First-principles data

YCuS2 (space group P3m1), temperature: 300 by Boltzmann equation in PET-OMAD (on a structure that the potential relaxed and DFT didn't) → free path beyond which half of the heat is carried at 300 K by the Boltzmann equation in a learned potential 48.9 nm
half-Heusler LiMgBi (space group F-43m), temperature: 300 by Boltzmann equation in PET-MAD (on a structure that the potential relaxed and DFT didn't) → free path beyond which half of the heat is carried at 300 K by the Boltzmann equation in a learned potential 120.8 nm
NaRbO (space group #129), temperature: 300 by Boltzmann equation in PET-MAD (on a structure that the potential relaxed and DFT didn't) → free path beyond which half of the heat is carried at 300 K by the Boltzmann equation in a learned potential 2.0 nm
LiMgAs (space group F-43m), temperature: 300 by Boltzmann equation in PET-MAD (on a structure that the potential relaxed and DFT didn't) → free path beyond which half of the heat is carried at 300 K by the Boltzmann equation in a learned potential 80.2 nm
LiKSe (space group #129), temperature: 300 by Boltzmann equation in PET-MAD (on a structure that the potential relaxed and DFT didn't) → free path beyond which half of the heat is carried at 300 K by the Boltzmann equation in a learned potential 15.2 nm
YAgS2 (space group P3m1), temperature: 300 by Boltzmann equation in PET-OMAD (on a structure that the potential relaxed and DFT didn't) → free path beyond which half of the heat is carried at 300 K by the Boltzmann equation in a learned potential 9.5 nm
MgK4P2 (space group #166), temperature: 300 by Boltzmann equation in PET-MAD (on a structure that the potential relaxed and DFT didn't) → free path beyond which half of the heat is carried at 300 K by the Boltzmann equation in a learned potential 10.0 nm